Simulation summary

When Sc2TaNbO8 (space group P-1) is calculated with DFT-r2SCAN (remark: doubtful: the cell and its end members may not have kept one structure), the excess enthalpy over a mechanical mixture of P21/c ScTaO4 and P21/c ScNbO4 is 0.148 meV atom⁻¹.